When monoclinic Al$_{2}$GeO$_{6}$Pb (space group #15) is calculated with r²SCAN shifted to the HSE06 gap+SOC, the optical absorption edge at 1 μm⁻¹ (direct transitions only) is 4.73 eV, the calculated excess of the optical onset over the energy gap is 0.04 eV, the optical absorption edge at 10 μm⁻¹ (direct transitions only) is 4.93 eV, the direct contribution to the absorption coefficient at 589 nm is 0.00 per μm and the ideal solar conversion efficiency of a 0.5 micron thick PV cell without phonon-assisted absorption is 0.0 %.

When monoclinic C$_{12}$H$_{10}$MgO$_{5}$S (space group #15) is calculated with r²SCAN+rVV10 shifted to the HSE06 gap, the optical absorption edge at 1 μm⁻¹ (direct transitions only) is 4.28 eV, the calculated excess of the optical onset over the energy gap is 0.11 eV, the optical absorption edge at 10 μm⁻¹ (direct transitions only) is 4.30 eV, the direct contribution to the absorption coefficient at 589 nm is 0.00 per μm and the ideal solar conversion efficiency of a 0.5 micron thick PV cell without phonon-assisted absorption is 0.0 %.

When YAlS3 (space group R-3) is calculated with r²SCAN shifted to the HSE06 gap, the optical absorption edge at 1 μm⁻¹ (direct transitions only) is 3.23 eV, the calculated excess of the optical onset over the energy gap is 0.27 eV, the optical absorption edge at 10 μm⁻¹ (direct transitions only) is 3.69 eV, the direct contribution to the absorption coefficient at 589 nm is 0.00 per μm and the ideal solar conversion efficiency of a 0.5 micron thick PV cell without phonon-assisted absorption is 2.4 %.

We ran r²SCAN+U shifted to the HSE06 gap on monoclinic Co$_{3}$TeO$_{6}$ (tricobalt tellurate) (space group #15) and found that its optical absorption edge at 1 μm⁻¹ (direct transitions only) is 3.43 eV, its calculated excess of the optical onset over the energy gap is 0.65 eV, its optical absorption edge at 10 μm⁻¹ (direct transitions only) is 4.25 eV, its direct contribution to the absorption coefficient at 589 nm is 0.00 per μm and its ideal solar conversion efficiency of a 0.5 micron thick PV cell without phonon-assisted absorption is 2.0 %.

We ran r²SCAN shifted to the HSE06 gap on trigonal CaCs$_{3}$F$_{9}$Sn$_{2}$ (space group #164) and found that its optical absorption edge at 1 μm⁻¹ (direct transitions only) is 4.32 eV, its calculated excess of the optical onset over the energy gap is 0.21 eV, its optical absorption edge at 10 μm⁻¹ (direct transitions only) is 4.35 eV, its direct contribution to the absorption coefficient at 589 nm is 0.00 per μm and its ideal solar conversion efficiency of a 0.5 micron thick PV cell without phonon-assisted absorption is 0.0 %.

When trigonal Cl$_{8}$Ga$_{2}$InRb (space group #147) is calculated with r²SCAN+rVV10 shifted to the HSE06 gap, the optical absorption edge at 1 μm⁻¹ (direct transitions only) is 4.54 eV, the calculated excess of the optical onset over the energy gap is 0.02 eV, the optical absorption edge at 10 μm⁻¹ (direct transitions only) is 4.84 eV, the direct contribution to the absorption coefficient at 589 nm is 0.00 per μm and the ideal solar conversion efficiency of a 0.5 micron thick PV cell without phonon-assisted absorption is 0.0 %.

When Cs3LaHo2Se6 (space group C2/m) is calculated with r²SCAN+rVV10 shifted to the HSE06 gap (remark: 4f levels left out), the optical absorption edge at 1 μm⁻¹ (direct transitions only) is 3.25 eV, the calculated excess of the optical onset over the energy gap is 0.56 eV, the optical absorption edge at 10 μm⁻¹ (direct transitions only) is 3.39 eV, the direct contribution to the absorption coefficient at 589 nm is 0.00 per μm and the ideal solar conversion efficiency of a 0.5 micron thick PV cell without phonon-assisted absorption is 2.2 %.

We ran r²SCAN+U+rVV10 shifted to the HSE06 gap on triclinic FeH$_{10}$C$_{8}$O$_{12}$ (space group #2) and found that its optical absorption edge at 1 μm⁻¹ (direct transitions only) is 2.92 eV, its calculated excess of the optical onset over the energy gap is 0.08 eV, its optical absorption edge at 10 μm⁻¹ (direct transitions only) is 3.28 eV, its direct contribution to the absorption coefficient at 589 nm is 0.00 per μm and its ideal solar conversion efficiency of a 0.5 micron thick PV cell without phonon-assisted absorption is 4.2 %.

When orthorhombic SiS$_{2}$ (silicon disulfide) (space group #33) is calculated with r²SCAN shifted to the HSE06 gap, the optical absorption edge at 1 μm⁻¹ (direct transitions only) is 4.32 eV, the calculated excess of the optical onset over the energy gap is 0.14 eV, the optical absorption edge at 10 μm⁻¹ (direct transitions only) is 4.51 eV, the direct contribution to the absorption coefficient at 589 nm is 0.00 per μm and the ideal solar conversion efficiency of a 0.5 micron thick PV cell without phonon-assisted absorption is 0.0 %.

We ran r²SCAN+U shifted to the HSE06 gap on tavorite CrFLiO$_{4}$P and found that its optical absorption edge at 1 μm⁻¹ (direct transitions only) is 4.77 eV, its calculated excess of the optical onset over the energy gap is 0.56 eV, its optical absorption edge at 10 μm⁻¹ (direct transitions only) is 5.41 eV, its direct contribution to the absorption coefficient at 589 nm is 0.00 per μm and its ideal solar conversion efficiency of a 0.5 micron thick PV cell without phonon-assisted absorption is 0.0 %.

We ran r²SCAN+rVV10 shifted to the HSE06 gap on Cs2PtBr3Cl (space group Amm2) and found that its optical absorption edge at 1 μm⁻¹ (direct transitions only) is 4.49 eV, its calculated excess of the optical onset over the energy gap is 1.35 eV, its optical absorption edge at 10 μm⁻¹ (direct transitions only) is 4.96 eV, its direct contribution to the absorption coefficient at 589 nm is 0.00 per μm and its ideal solar conversion efficiency of a 0.5 micron thick PV cell without phonon-assisted absorption is 0.1 %.

We ran r²SCAN+rVV10 shifted to the HSE06 gap on BaMnGeS4 (space group Fdd2) and found that its optical absorption edge at 1 μm⁻¹ (direct transitions only) is 3.37 eV, its calculated excess of the optical onset over the energy gap is 0.18 eV, its optical absorption edge at 10 μm⁻¹ (direct transitions only) is 4.18 eV, its direct contribution to the absorption coefficient at 589 nm is 0.00 per μm and its ideal solar conversion efficiency of a 0.5 micron thick PV cell without phonon-assisted absorption is 2.0 %.